First-principles data

Formula; Symmetry; Functional; Magnitude of e²qQ/h at the Co site [MHz]; Co NQR frequency ν_NQR (highest line) [MHz]; Vzz(S) [×10²¹ V/m²]; (Vxx − Vyy)/Vzz at the S site; Magnitude of e²qQ/h at the S site [MHz]; S NQR frequency ν_NQR (highest line) [MHz]
SrCo(SO4)2; R-3; r2SCAN+U; 94.0; 20.1; -0.23; 0.00; 0.384; 0.192